[hybrid DFT (HSE06)] ZrAuGa [P63mc] (remark: without LO-TO splitting): highest phonon wavenumber at q = 0 (without LO–TO splitting) = 214 1/cm
[SOGGA] YSbO4 [I41/amd]: average electron effective mass = 0.39 mₑ